Simulation summary

Calculations on CdO₃Sn (space group No. 155) (uniaxial strain ∥ [11̄00]: +2.25%, transverse dimensions constant) with DFT-PBEsol yield a me* of 0.14 m0.

Calculations on Sc2InAlN4 (space group I-4m2) (+1.6% biaxial strain in the (100) plane, other dimensions held) with DFT-PBEsol yield a frequency of the lowest Γ-point optical mode (negative values denote imaginary frequencies) of -176.2 cm-1, a mean electronic dielectric constant ε∞ of 8.782 and a directionally averaged long-wavelength refractive index of 2.963.

With DFT-r2SCAN, we obtain for matlockite (PbFCl) (space group P4/nmm) a me* of 0.44 m0.

With DFT-r2SCAN, we obtain for Fe₂Ni₉Pt (space group No. 123) a density of states N(E) averaged over approximately EF ± 0.4 eV of 0.863 states/eV per atom, a spin polarization P close to the Fermi level of -60.33 % and a largest single-site spin moment (m_max) of 3.159 Bohr magnetons.